Compound, Space group, Method, Remark, Result
C10H10CdCl2N2S2, "Fdd2, orthorhombic", r2SCAN+rVV10, -, "electrons per atom (filled shells, N 2p) 3.6; band centre from the valence band top (filled shells, N 2p) -7.24 eV; electrons per atom (filled shells, H 1s) 0.6; band centre from the valence band top (filled shells, H 1s) -6.60 eV; electrons per atom (filled shells, Cd 4d) 10; band centre from the valence band top (filled shells, Cd 4d) -7.39 eV"
MgPd2Te, P4/mmm, r2SCAN, -, interband ε2 (3 eV) 13; interband ε2 (5 eV) 5.6
Y2NiAg, P4/mmm, r2SCAN, -, states at the Fermi level per eV per atom of its element (Y 4d) 0.82; states at the Fermi level per eV per atom of its element (Ni 3d) 0.57; states at the Fermi level per eV per atom of its element (Ag 4d) 0.071
GeSi2P4, "P-42m, tetragonal", r2SCAN, -, mean Bader basin volume (Ge) 16.4 Å³; mean Bader basin volume (Si) 9.5 Å³; mean Bader basin volume (P) 24.9 Å³
La3Pd8Cu, "R3m, rhombohedral", r2SCAN, -, states at the Fermi level per eV per atom of its element (La 5d) 0.43; states at the Fermi level per eV per atom of its element (La 4f) 0.039; states at the Fermi level per eV per atom of its element (Pd 4d) 0.13; states at the Fermi level per eV per atom of its element (Cu 3d) 0.042
Ba2BiSbSe5, "Cmc2_1, orthorhombic", HSE06, -, calculated least direct gap 0.82 eV; calculated band gap with spin-orbit coupling 0.00 eV
Na2MnHfS4, P2/m, r2SCAN, -, electron density of states mass 1.4 m_e; effective density of conduction states at 300 K 4.2e+19 per cm³; distance to the next conduction band of its spin 0.56 eV; hole mass 1.6 m_e; hole density of states mass 2.8 m_e; effective density of valence states at 300 K 1.2e+20 per cm³
LaPdGe, P-6m2, r2SCAN, -, elastic constant (C11) 148 GPa; elastic constant (C12) 95.0 GPa; elastic constant (C13) 73.9 GPa; elastic constant (C33) 71.8 GPa; elastic constant (C44) 25.0 GPa
AgAlSiTe4, I-4, r2SCAN+rVV10, -, mean electron effective mass 0.48 electron masses
Ti4VAl3, Pmma, r2SCAN, -, "electrons per atom (filled shells, Ti 3d) 3.0; band centre from the Fermi level (filled shells, Ti 3d) -1.58 eV; electrons per atom (filled shells, V 3d) 3.8; band centre from the Fermi level (filled shells, V 3d) -1.64 eV; electrons per atom (filled shells, Al 3p) 2.5; band centre from the Fermi level (filled shells, Al 3p) -2.93 eV"
RhTe2S6, C2/m, r2SCAN+rVV10, -, unscreened plasma energy of free electrons 1.46 eV; least unscreened plasma energy over polarisations 0.66 eV; lowest plasmon 7.30 eV; interband onset 0.39 eV; sunlight absorbed by an opaque piece 64 %; daylight through a 10 nm film 38 %
Ag3NpI2Br6, C2/m, r2SCAN+U, -, net magnetic moment 0.00 μB per atom
Pd6ZnSb2, "P-62m, hexagonal", r2SCAN, -, mean Bader basin volume (Pd) 17.0 Å³; mean Bader basin volume (Zn) 10.9 Å³; mean Bader basin volume (Sb) 17.5 Å³
Ni3RhPt2, P4/mmm, r2SCAN, "metallic, and in good metals electrons carry most of the heat", bulk over shear modulus 2.27; longitudinal sound speed 5.10 km/s; transverse sound speed 2.69 km/s; mean sound speed 3.00 km/s; Debye temperature 381 K; minimum lattice thermal conductivity 1.1 W/(m K)
Li4MgTeO6, C2, r2SCAN, -, electron density of states mass 0.67 m_e; effective density of conduction states at 300 K 1.4e+19 per cm³; distance to the next conduction band 3.44 eV; hole mass 2.4 m_e; hole density of states mass 3.2 m_e; effective density of valence states at 300 K 1.5e+20 per cm³
K2PuAs2O6, C2/m, r2SCAN, -, volume 19.1 Å³ per atom
ordered SrIn0.25Ga0.75, "Pmm2, orthorhombic", r2SCAN, -, bulk modulus 31 GPa
SrTaIr2Al, "I-4m2, tetragonal", r2SCAN, -, plasma frequency 3.27 eV; rms Fermi velocity 3.49 ×10⁵ m/s; resistivity times mean free path 17.0 ×10⁻¹⁶ Ω m²; lowest plasma frequency 3.20 eV; highest plasma frequency 3.31 eV; resistivity times mean free path along best axis 16.5 ×10⁻¹⁶ Ω m²
Au4SnSb, "F-43m, cubic", r2SCAN, -, wavelength (dip in reflectance) 620 nm; reflectance (dip in reflectance) 49 %
SrCeMoN4, "P2_1/m, monoclinic", r2SCAN, -, hole mass (along b) 1.1 m_e; hole mass (at 11° from a) 3.0 m_e; hole mass (at 11° from the normal to the ab plane) 12 m_e
Zr2Ga2Al, C2/m, r2SCAN, -, plasma frequency 3.19 eV; rms Fermi velocity 4.21 ×10⁵ m/s; resistivity times mean free path 21.2 ×10⁻¹⁶ Ω m²; lowest plasma frequency 2.47 eV; highest plasma frequency 3.99 eV; resistivity times mean free path along best axis 13.6 ×10⁻¹⁶ Ω m²
PdIrTe3, "Cmc2_1, orthorhombic", r2SCAN, -, colour CIELAB (L*) 72; colour CIELAB (a*) 0.00; colour CIELAB (b*) -1; colour CIELAB (C*) 1
Ba2Sb2S5, "Ima2, orthorhombic", r2SCAN+rVV10, -, "electrons per atom (filled shells, Ba 5p) 6.0; band centre from the valence band top (filled shells, Ba 5p) -13.25 eV; electrons per atom (filled shells, Sb 5s) 1.8; band centre from the valence band top (filled shells, Sb 5s) -9.00 eV; electrons per atom (filled shells, Sb 5p) 2.5; electrons per atom (filled shells, S 3p) 5.0"
Sr3Au2P4, "C2/m, monoclinic", r2SCAN, -, calculated band gap with spin-orbit coupling 0.00 eV